| Crystal | System | Theory | Remark | Result |
|---|---|---|---|---|
| C<sub>2</sub>H<sub>5</sub>(ads) → C<sub>2</sub>H<sub>4</sub>(ads) + H(ads) on the Mo(111) surface | - | RPBE//rev-vdW-DF2 | - | reaction barrier measured from the adsorbed reactant 0.44 eV |
| dissociation of H from adsorbed BHOC(CF<sub>3</sub>)(CHC(CF<sub>3</sub>)(O)), leaving BOC(CF<sub>3</sub>)(CHC(CF<sub>3</sub>)(O))* with H* also adsorbed, at Ir(111) | - | optB88-vdW//rev-vdW-DF2 | the same calculation in rev-vdW-DF2 missed its lab check; the barrier may be too low, as DFT didn't follow the whole path | reaction barrier measured from the adsorbed reactant 0.38 eV |
| reaction iPr-amd* → CH3CH(CH2)NC(CH3)NCH(CH3)CH3* + H* on Co/Si-terminated CoSi(100) | iPr-amd: N,N'-diisopropylacetamidinate | RPBE//rev-vdW-DF2 | - | reaction barrier measured from the adsorbed reactant 0.78 eV |
| reaction Ti(N(CH3)2)2(NH)Cl* → Ti(N(CH3)2)2NCl* + H* on N/Ti-terminated TiN(100) | - | rev-vdW-DF2 | this method missed its lab check | reaction barrier measured from the adsorbed reactant 1.58 eV |
| MoO<sub>2</sub>(NH<sub>3</sub>)Br<sub>2</sub>_ads → MoO<sub>2</sub>Br<sub>2</sub>_ads + NH<sub>3</sub>_ads on Mo<sub>2</sub>N(001) (β phase, Mo/N surface termination) | - | rev-vdW-DF2 | this method missed its lab check | reaction barrier measured from the adsorbed reactant 0.88 eV |
| splitting of surface-bound MoI into adsorbed molybdenum and iodine atoms on Si-terminated tetragonal MoSi<sub>2</sub>(112) | - | optB88-vdW//rev-vdW-DF2 | the same calculation in rev-vdW-DF2 missed its lab check | reaction barrier measured from the adsorbed reactant 0.79 eV |
| the reaction AlH(CH3)Cl* → Al(CH3)Cl* + H* on Al/Ni-terminated NiAl(110) | - | r2SCAN+rVV10//rev-vdW-DF2 | the same calculation in rev-vdW-DF2 missed its lab check | reaction barrier measured from the adsorbed reactant 0.07 eV; TS energy vs. gas-phase reactant -2.19 eV |
| WOF<sub>4</sub>(ads) → WOF<sub>3</sub>(ads) + F(ads) on the W(110) surface | - | r2SCAN+rVV10//rev-vdW-DF2 | the same calculation in rev-vdW-DF2 missed its lab check | reaction barrier measured from the adsorbed reactant 0.19 eV; TS energy vs. gas-phase reactant -3.21 eV |
| reaction Ru(chd)* → Ru(cyclo[CH2CHCHCHCHCH])* + H* on Ru(10-15) | chd: 1,3-cyclohexadiene | optB88-vdW//rev-vdW-DF2 | the same calculation in rev-vdW-DF2 missed its lab check | reaction barrier measured from the adsorbed reactant 0.30 eV |
| surface reaction cyclo[C(CH<sub>2</sub>CH<sub>3</sub>)(SiI)CHCHCHCH](ads) → EtCp(ads) + SiI(ads) on Ni-terminated δ-Ni<sub>2</sub>Si(100) (b < a < c setting) | - | r2SCAN+rVV10//rev-vdW-DF2 | the same calculation in rev-vdW-DF2 missed its lab check; only an estimate, as no saddle converged | reaction barrier measured from the adsorbed reactant 0.72 eV |
| the reaction Al(CH3)2Cl* → Al(CH3)2* + Cl* on Rh(211) | - | optB88-vdW//rev-vdW-DF2 | the same calculation in rev-vdW-DF2 missed its lab check; it probably has a faster way to split | reaction barrier measured from the adsorbed reactant 0.07 eV; TS energy vs. gas-phase reactant -2.40 eV |
| the reaction Rh(C2H4)2(Cp)* → Rh(cyclo[CCHCHCHCH])(C2H4)2* + H* on Si-terminated MnP-type RhSi(011) (axes b < a < c) | - | rev-vdW-DF2 | this method missed its lab check | reaction barrier measured from the adsorbed reactant 0.64 eV; TS energy vs. gas-phase reactant -0.32 eV |
| chain-breaking step C6* → CCCC* + C2* on the Si-terminated NiSi<sub>2</sub>(111) slab | chain-C6: a chain of bare carbon atoms | rev-vdW-DF2 | this method missed its lab check; the surface itself rearranges | reaction barrier measured from the adsorbed reactant 1.82 eV |
| the reaction SiF2I* → SiFI* + F* on Si-terminated C49-TiSi2(021) (axes a < c < b) | - | r2SCAN+rVV10//rev-vdW-DF2 | the same calculation in rev-vdW-DF2 missed its lab check; a pose with a barely broken bond is lower | reaction barrier measured from the adsorbed reactant 0.82 eV |
| decomposition step of surface-bound cyclic C(CHCH<sub>3</sub>)CHCHCHCH to cyclic C(CHCH<sub>3</sub>)CCHCHCH plus adsorbed H on Ni/Si-terminated NiSi(111) | - | rev-vdW-DF2 | this method missed its lab check; the surface itself rearranges | reaction barrier measured from the adsorbed reactant 1.60 eV; TS energy vs. gas-phase reactant -0.78 eV |
| reaction Zn(C2H5)(dmap)* → Zn(dmap)* + C2H5* on Ni(111) | dmap: 1-dimethylamino-2-propoxide | optB88-vdW//rev-vdW-DF2 | the same calculation in rev-vdW-DF2 missed its lab check | reaction barrier measured from the adsorbed reactant 0.34 eV; TS energy vs. gas-phase reactant -2.11 eV |
| *CH<sub>2</sub>CC → *CHCC + *H on the Al/Sc-terminated Al<sub>3</sub>Sc(111) facet | - | r2SCAN+rVV10//rev-vdW-DF2 | the same calculation in rev-vdW-DF2 missed its lab check | reaction barrier measured from the adsorbed reactant 0.51 eV |
| CH<sub>2</sub>CC(ads) → CHCC(ads) + H(ads) on Si-terminated IrSi(011) (axes b < a < c) | - | RPBE//rev-vdW-DF2 | - | reaction barrier measured from the adsorbed reactant 1.56 eV |
| dissociation of adsorbed SiClCH3 into SiCH3* and Cl* on Si-terminated NbSi2(10-12) | - | r2SCAN+rVV10//rev-vdW-DF2 | the same calculation in rev-vdW-DF2 missed its lab check; only an estimate, as no saddle converged | reaction barrier measured from the adsorbed reactant 0.26 eV |
| *AlClI<sub>2</sub> → *AlI<sub>2</sub> + *Cl on the Al/Ir-terminated IrAl(110) facet | - | r2SCAN+rVV10//rev-vdW-DF2 | the same calculation in rev-vdW-DF2 missed its lab check; further bonds break past the saddle | reaction barrier measured from the adsorbed reactant 0.85 eV; TS energy vs. gas-phase reactant -2.70 eV |
| reaction Ta((CH3)3CN)(N(CH3)2)3* → Ta((CH3)3CN)(CH3NCH2)(N(CH3)2)2* + H* on N-terminated ε-TaN(10-11) | - | rev-vdW-DF2 | this method missed its lab check | reaction barrier measured from the adsorbed reactant 0.29 eV; TS energy vs. gas-phase reactant -3.74 eV |
| Pt(CH<sub>2</sub>CHCH<sub>2</sub>)(ads) → Pt(CH<sub>2</sub>CHCH)(ads) + H(ads) on Si-terminated PtSi(011) (axes b < a < c) | - | optB88-vdW//rev-vdW-DF2 | the same calculation in rev-vdW-DF2 missed its lab check; the barrier may be too low, as DFT didn't follow the whole path | reaction barrier measured from the adsorbed reactant 1.08 eV |
| CHCHCHCHC(ads) → CCHCHCHC(ads) + H(ads) on the Co(0001) surface | - | optB88-vdW//rev-vdW-DF2 | the same calculation in rev-vdW-DF2 missed its lab check | reaction barrier measured from the adsorbed reactant 0.25 eV |
| reaction Cu(hfac)2* → Cu(CF3C(O)CC(CF3)O)(hfac)* + H* on Al-terminated θ-CuAl2(001) precovered with 1.1 hfac per nm² | 1.83 nm² cell, hfac: hexafluoroacetylacetonate | r2SCAN+rVV10//rev-vdW-DF2 | the same calculation in rev-vdW-DF2 missed its lab check on clean surfaces' barriers; the surface itself rearranges; the layer rearranges into a higher form than its reference, and a lower one may exist | reaction barrier measured from the adsorbed reactant 2.93 eV; TS energy vs. gas-phase reactant -3.31 eV; ΔE<sub>a</sub>,app (covered − clean), with gas-phase reference states 0.60 eV |